First-principles data

the gas-phase dissociative ionization e⁻ + CF3CH2OH → CF3CH2 + OH⁺ + 2 e⁻, parent molecule: 2,2,2-trifluoroethanol | B2GP-PLYP-D3(BJ)//ωB97X-D3(BJ) (remark: this method's mean absolute error is over its lab check's limit) | thermochemical threshold at 0 K 16.86 eV
the gas-phase ion-pair formation e⁻ + SiHClI2 → SiHClI⁺ + I⁻ + e⁻ | r2SCAN-D4//ωB97X-D3(BJ) (remark: not checked against measurements) | thermochemical threshold at 0 K 7.61 eV
gas-phase dissociative ionization e⁻ + ScMe3 → ScMe2 + CH3⁺ + 2 e⁻ | ωB97M-V//ωB97X-D3(BJ) (remark: not checked against measurements) | thermochemical threshold at 0 K 12.66 eV
gas-phase electron-impact dissociative ionization GeHI + e⁻ → I⁺ + GeH + 2e⁻ | CCSD(T)//ωB97X-D3(BJ) (remark: not checked against measurements) | thermochemical threshold at 0 K 12.99 eV
the gas-phase dissociative electron attachment e⁻ + SeH(SMe) → Se(SMe)⁻ + H | PBE0-D3(BJ)//ωB97X-D3(BJ) (remark: not checked against measurements) | thermochemical threshold at 0 K 0.93 eV
the gas-phase dissociative electron attachment e⁻ + OsMe4 → OsMe3 + CH3⁻ | B2GP-PLYP-D3(BJ)//ωB97X-D3(BJ) (remark: not checked against measurements) | thermochemical threshold at 0 K 3.05 eV
gas-phase dissociative ionization e⁻ + GeHMe2Cl → GeMe2Cl⁺ + H + 2 e⁻ | ωB97M-V//ωB97X-D3(BJ) (remark: not checked against measurements) | thermochemical threshold at 0 K 10.40 eV
Cl-atom loss on electron ionization of gaseous ZrClBr₂ (products: ZrBr₂⁺ + Cl + 2 e⁻) | PBE0-D3(BJ)//ωB97X-D3(BJ) (remark: not checked against measurements) | thermochemical threshold at 0 K 12.31 eV
gas-phase dissociative ionization e⁻ + RhCp(CO)(OH2) → RhCp(CO)⁺ + H2O + 2 e⁻ | ωB97M-V//ωB97X-D3(BJ) (remark: not checked against measurements) | thermochemical threshold at 0 K 7.48 eV
reaction AlCl₂(NH₂)(g) + e⁻ → AlCl₂⁺(g) + NH₂(g) + 2e⁻ | r2SCAN-D4//ωB97X-D3(BJ) (remark: not checked against measurements) | thermochemical threshold at 0 K 12.28 eV
the gas-phase dissociative ionization e⁻ + Ta(NEt2)2 → Ta(NEt2) + NEt2⁺ (rearranged) + 2 e⁻ | r2SCAN-D4//ωB97X-D3(BJ) (remark: not checked against measurements) | thermochemical threshold at 0 K 9.12 eV
gas-phase dissociative electron attachment e⁻ + AlMe → Al + CH3⁻ | CCSD(T)//ωB97X-D3(BJ) (remark: not checked against measurements) | thermochemical threshold at 0 K 2.99 eV
gas-phase dissociative attachment (e + C(OH) → OH + C⁻) | CCSD(T)//ωB97X-D3(BJ) (remark: not checked against measurements) | thermochemical threshold at 0 K 4.20 eV
electron-impact fragmentation of SiCl₂BrI gas into the cation SiCl₂I⁺ and the atomic anion Br⁻ | r2SCAN-D4//ωB97X-D3(BJ) (remark: not checked against measurements) | thermochemical threshold at 0 K 8.07 eV
gas-phase ion-pair formation e⁻ + SnMe2Br2 → SnMeBr2⁻ + CH3⁺ + e⁻ | CCSD(T)//ωB97X-D3(BJ) (remark: not checked against measurements) | thermochemical threshold at 0 K 9.47 eV
the gas-phase ion-pair formation e⁻ + FeOCl → FeCl⁺ + O⁻ + e⁻ | ωB97M-V//ωB97X-D3(BJ) (remark: not checked against measurements; unsure, as CCSD(T) disagrees; a ground state's spin is unsure) | thermochemical threshold at 0 K 10.78 eV
the gas-phase dissociative ionization e⁻ + Mo(O2CH) → Mo + O2CH⁺ (rearranged) + 2 e⁻ | PBE0-D3(BJ)//ωB97X-D3(BJ) (remark: not checked against measurements) | thermochemical threshold at 0 K 11.16 eV
the gas-phase ion-pair formation e⁻ + Zr(NH2)4 → Zr(NH2)3⁺ + NH2⁻ + e⁻ | PBE0-D3(BJ)//ωB97X-D3(BJ) (remark: not checked against measurements) | thermochemical threshold at 0 K 9.28 eV
gas-phase ion-pair formation e⁻ + MgCp(SH) → MgCp⁺ + SH⁻ + e⁻ | r2SCAN-D4//ωB97X-D3(BJ) (remark: not checked against measurements) | thermochemical threshold at 0 K 7.95 eV
gas-phase electron-impact dissociative ionization SiH₃(NC₄H₈) + e⁻ → H⁺ + SiH₂(NC₄H₈) + 2e⁻, ligand: pyrrolidino | CCSD(T)//ωB97X-D3(BJ) (remark: not checked against measurements) | thermochemical threshold at 0 K 17.39 eV
gas-phase DEA reaction RhBr₂ + e⁻ → RhBr + Br⁻ | ωB97M-V//ωB97X-D3(BJ) (remark: not checked against measurements) | thermochemical threshold at 0 K -0.85 eV
the gas-phase ion-pair formation e⁻ + MoO2Et → Mo(O)Et⁺ (rearranged) + O⁻ + e⁻ | ωB97M-V//ωB97X-D3(BJ) (remark: not checked against measurements; unsure, as CCSD(T) disagrees; a ground state's spin is unsure) | thermochemical threshold at 0 K 12.21 eV
the gas-phase ion-pair formation e⁻ + Ir(CO)(PF3) → Ir(CO)⁺ + PF3⁻ + e⁻ | ωB97M-V//ωB97X-D3(BJ) (remark: not checked against measurements) | thermochemical threshold at 0 K 10.61 eV
gas-phase dissociative ionization e⁻ + AlMe2(NMe2) → AlMe2⁺ + NMe2 + 2 e⁻ | ωB97M-V//ωB97X-D3(BJ) (remark: not checked against measurements) | thermochemical threshold at 0 K 10.14 eV